The (101) face of TlZr$_{2}$O$_{2}$ (I4/mmm) was studied in r²SCAN, where its E$_{vac}$ − E$_{F}$ equals 3.67 eV. Within r²SCAN+rVV10, CaMgC (Pnma) is found to have a volumetric mass density of 2.77 g cm⁻³ and an atomization energy per atom of 3.73 eV atom⁻¹. LaV$_{2}$Cu$_{2}$ (R$\bar{3}$m) was studied in r²SCAN (remark: the magnetic order is undecided), where its site magnetic moment (max.) equals 1.67 μB, its volume magnetization μ$_{0M}$ equals 0.06 T and its modulus of the electron spin polarization P(E$_{F}$) equals 0.00 %. PdGa2O3 (P21) was studied in r²SCAN, where its formation energy equals -1.68 eV atom⁻¹. The (10$\bar{1}$3) face of GdCo (P6$_{3}$/mmc) was studied in r²SCAN, where its E$_{vac}$ − E$_{F}$ equals 3.13 eV. NiPd6Hg5 (P4/nmm) was studied in r²SCAN (remark: the magnetic order is undecided), where its magnetic moment per atom equals 0.07 Bohr magnetons per atom. Within r²SCAN+U, Fe$_{2}$O(O$_{2}$)$_{2}$ (I422) is found to have a volumetric mass density of 3.01 g cm⁻³ and an energy relative to competing phases of 278 meV per atom. FeGa$_{4}$ (I$\bar{4}$3d) was studied in r²SCAN, where its magnetic moment per atom equals 0.39 Bohr magnetons per atom. Within r²SCAN, Ca$_{2}$ScS$_{4}$ (Cmmm) is found to have a bulk modulus K of 42 GPa. Within r²SCAN, BaNiC (P2$_{1}$/m) (remark: the magnetic order is undecided) is found to have a site magnetic moment (max.) of 0.05 μB, a volume magnetization μ$_{0M}$ of 0.03 T and a modulus of the electron spin polarization P(E$_{F}$) of 6 %. SrMnGe (P4/mmm) was studied in r²SCAN, where its volumetric mass density equals 4.77 g cm⁻³, its atomization energy per atom equals 3.45 eV atom⁻¹ and its electronic density of states at the Fermi level N(E$_{F}$) equals 0.184 per eV per atom. CoNi (P$\bar{6}$m2) was studied in r²SCAN, where its magnetic moment per atom equals 1.28 Bohr magnetons per atom. Experimentally, Co0.5Ni0.5 (alloy, fcc, Fm-3m) has a saturation moment per atom of 1.173 μB (298 K). Within r²SCAN, Ba$_{4}$CuN$_{3}$ (P$\bar{1}$) is found to have a magnetic moment per atom of 0.00 Bohr magnetons per atom. Within r²SCAN, CrMn$_{2}$GeC (Cmcm) is found to have a volumetric mass density of 6.82 g cm⁻³, an energy relative to competing phases of 36 meV per atom, an atomization energy per atom of 4.37 eV atom⁻¹ and an electronic density of states at the Fermi level N(E$_{F}$) of 0.40 per eV per atom. Sr2IrO5 (Pnma) was studied in r²SCAN, where its spin-spiral stabilization energy relative to the most stable collinear configuration equals 2.3 meV per magnetic atom, its turn angle per unit length of the magnetic spiral equals 177 ° per nm, its pitch length of the magnetic spiral equals 20 Å and its angle away from parallel or antiparallel alignment for the spiral's nearest rotating spins equals 49 deg. MoSbO$_{4}$ (Cc) was studied in r²SCAN+U, where its energy of the lowest non-altermagnetic order relative to the lowest altermagnetic order equals -41.6 meV per magnetic atom.